formula; system; method; remark; result
CHCCHCCH adsorbed on Al/Ir-terminated IrAl(110); -; optB88-vdW//rev-vdW-DF2; the same calculation in rev-vdW-DF2 missed its lab check; energy of formation from CH₄(g) and H₂(g) 6.44 eV
adsorbed RhH(PF₃)₂ on Rh(111); -; RPBE//rev-vdW-DF2; "the same calculation in rev-vdW-DF2 missed its lab check; a bond is so stretched that an adsorbate may be little more than its pieces; a ligand is bound by another atom than usual"; formation energy relative to Rh(s), HF(g), PH₃(g) and H₂(g) -3.40 eV
oxygen vacancy in amorphous mixed In–Ga oxide, metal ratio In:Ga = 1:2; averaged over sites, EF = CBM, ½O₂ reference; DD-PBE0; "a learned potential made the glass; not checked against measurements; some of its traps are shallow in r2SCAN, and may ionise in a larger cell"; E_form, charge state 0 3.68 eV
H_i near the SiO₂/Si-strained Si₀.₅Ge₀.₅(001) interface; 0.4 Å into the amorphous SiO2 from interface 1, bonded to 1 Si at charge +1, bonded to 1 Si at charge -1, Fermi level at the VBM of Si0.5Ge0.5, against H2 molecules; HSE06 hybrid DFT; "one site in one model; not checked against measurements"; E_form(q = +1) -0.06 eV
adsorbed cyclo[CCHCHCHCH] on the Al-terminated θ-CuAl₂(001) surface; -; rev-vdW-DF2; this method missed its lab check; energy of formation from CH₄(g) and H₂(g) 5.09 eV
interstitial O in non-crystalline In-Zn oxide of metal ratio In:Zn = 5:1; at a site where it rests at charge 0 as a peroxide ion, with O bonded to Zn at 1.98 Å, Zn at 2.05 Å, In at 2.22 Å, and O bonded to Zn at 2.01 Å, In at 2.42 Å, In at 2.44 Å, Fermi level at the conduction band minimum, against ½O2; HISS; "a learned potential made the glass; not checked against measurements, and a related check on crystals missed; one site in one model"; E_form, charge state 0 0.48 eV
substitutional F at the O site in a-InGaZnO with In:Ga:Zn = 1:3:6; O site with initial bond lengths O–Zn 1.92 and 1.97 Å, O–Ga 2.03 Å, O–In 2.23 Å, Fermi level at the CBM, chemical potentials from ½F₂ and ½O₂; DD-PBE0; "a learned potential made the glass; not checked against measurements; one site in one model; a lower form of another sort isn't counted"; E_form, charge state +1 0.02 eV
N on O's site in amorphous In-Ga-Zn oxide (In:Ga:Zn = 2:1:2); mean over sites, Fermi level at the conduction band minimum, against ½N2 and ½O2; HISS; "a learned potential made the glass; not checked against measurements, and a related check on crystals missed; a single hole may be bound too weakly"; E_form, charge state 0 4.84 eV
CH3CHCHCH2 adsorbed on Ru(10-11); -; RPBE//rev-vdW-DF2; the same calculation in rev-vdW-DF2 missed its lab check; energy of formation from CH₄(g) and H₂(g) 3.52 eV
substitutional F at the O site in a-InGaZnO with In:Ga:Zn = 1:4:1; relative to half a molecule each of F₂ and O₂, electron chemical potential at the CBM, O site originally bonded to Ga at 1.88, 1.89 and 2.00 Å; HISS; "a learned potential made the glass; not checked against measurements; one site in one model; may include the glass's own relaxation; includes a lasting rearrangement of the glass"; E_form, charge state +1 0.13 eV
interstitial O in amorphous In-Ga-Zn-O with an In:Ga:Zn atomic ratio of 10:1:1; site geometry at q = 0: peroxide, O(1)–Zn 2.10 Å, O(1)–In 2.28 Å, O(2)–In 2.18, 2.19, 2.37 Å, EF = EC, ½O₂ reference; HISS; "a learned potential made the glass; not checked against measurements, and a related check on crystals missed; one site in one model; includes a lasting rearrangement of the glass"; E_form, charge state -2 -0.85 eV
adsorbed Ta(C₂H₅)I₄ on Al-terminated Al₃Ta(110); -; optB88-vdW//rev-vdW-DF2; the same calculation in rev-vdW-DF2 missed its lab check; formation energy relative to Ta(s), CH₄(g), HI(g) and H₂(g) -3.84 eV
extra O atom at an interstitial site near the amorphous SiO₂/amorphous InGaZnO₄ interface; 3.0 Å into the amorphous InGaZnO4 from interface 2, bonded to 1 In + 1 O at charge +1, bonded to 3 In at charge -2, Fermi level at the VBM of amorphous InGaZnO4, against O2 molecules; HSE06 hybrid DFT; "one site in one model; not checked against measurements"; E_form(q = -1) 3.65 eV
adsorbed SiClF₂ on Si-terminated NbSi₂(101̄2); -; optB88-vdW//rev-vdW-DF2; the same calculation in rev-vdW-DF2 missed its lab check; formation energy with HF(g), SiH₄(g), HCl(g) and H₂(g) as reference species -4.18 eV
CH3CH2CH adsorbed on Ni(111); -; optB88-vdW//rev-vdW-DF2; the same calculation in rev-vdW-DF2 missed its lab check; energy of formation from CH₄(g) and H₂(g) 1.89 eV
SiIN(C(CH₃)(NCH(CH₃)₂))(CH(CH₃)₂) adsorbed on the Si-terminated CoSi₂(111) surface; -; rev-vdW-DF2; this method missed its lab check; formation energy w.r.t. CH₄(g), NH₃(g), SiH₄(g), HI(g) and H₂(g) 3.66 eV